r2SCAN predicts that a (110) slab of ScHfIrCu in F-43m (9.1 Å thin film) has a mean nearest-neighbor separation of 2.662 Å, a distance between the top and bottom atomic planes of the slab of 7.131 Å and a shortest interatomic distance of 2.581 Å. HSE06 predicts that Cd4SnGeO8 in C2/m has a calculated widest gap in the density of states around EF of 1.825 eV and a calculated HOMO-LUMO energy gap ΔEHL of 1.825 eV. r2SCAN predicts that indium replacing gallium (In_Ga) (12-fold site) in Ca3Zn2Ga9 in C2/m (on 1 of 18 sublattice sites) has an a of 13.53 Å, a unit-cell parameter b of 9.806 Å, a c-axis lattice parameter of 4.306 Å, a doped-site bond distance d_avg, averaged over the 12 nearest neighbours of 3.068 Å and a ΔV_atom/V_atom of 1.550 %. HSE06 predicts that a (10-11) slab of La2PtAl6Si4 in R-3m (7.2 Å thin film) has a work function of 3.66 eV. TASK gives a (100) slab of ordered In0.5Ga0.5S in P21/m (12.7 Å thin film) a VBM depth below vacuum of 5.41 eV. PBEsol gives a (11-20) slab of BaSrPt in P3m1 (11.0 Å thin film) a work function of 2.52 eV. PBEsol+DMFT predicts that a neutral vacant yttrium site (Va_Y) in YFe3Ni2 in P6/mmm (calculated in a cell of 36 atoms) has a maximum long-time d-shell magnetic moment in the paramagnetic phase of 2.138 μ_B and a highest instantaneous on-site magnetic moment of the d electrons of 2.535 μ_B. r2SCAN predicts that a neutral vacant hafnium site (Va_Hf) in HfZrPd2Cu2Al2 in P-4m2 (calculated in a cell of 32 atoms) has an electronic DOS in a window of about ±0.4 eV centered on the Fermi energy of 0.457 states/eV per atom. SCAN predicts that LaRhGa4Si2 in P4/mmm (remark: doubtful: it includes the strain energy of another functional's geometry) has a formation energy per atom of -0.54 eV atom⁻¹. PBEsol predicts that MgEr2 in I4/mmm has a total magnetic moment per atom of 1.50 μB/atom. TM gives a (100) slab of YAu2Al2 in I4/mmm (10.2 Å thin film) (remark: doubtful) an electronic DOS in a window of about ±0.2 eV centered on the Fermi energy of 0.612 states/eV per atom. r2SCAN predicts that a (100) slab of LaPdGa2Si in Imm2 (8.4 Å thin film) has a surface energy γ of 1.19 J m⁻². vdW-DF2 gives Fe2Ga8AlIn in I4/m a total magnetic moment per atom of 0.27 μB/atom. LDA predicts that AsSeCl in P63mc has a V/N of 22.6 Å3/atom. PBEsol predicts that a neutral copper-on-zirconium antisite defect (Cu_Zr) in Zr3Co2Cu3 in P31m (24 atoms per supercell, pure elements as reference) has an E_f of 1.64 eV. r2SCAN gives gold replacing iron (Au_Fe) (next to 8 Fe) in triiron aluminide (Fe3Al) in Fm-3m (on 1 of 24 sublattice sites) an electronic DOS in a window of about ±0.4 eV centered on the Fermi energy of 0.774 states/eV per atom, a spin polarization ratio near the Fermi energy of -55.96 % and a highest spin magnetic moment among all atomic sites of 2.688 μ_B.